Crystal & Case & Functional & Total intrinsic atomic orbital charge on the outer waters [e] \\
\hline
[Ce(C₅HF₆O₂)(H₂O)₆]²⁺ complex in water & square antiprismatic, doublet, ligand bound by 2 carbonyl O; ligand, in any protonation state: hexafluoroacetylacetonate & ωB97M-V/SMD//B3LYP-D4 with 12 explicit outer waters & 0.60 \\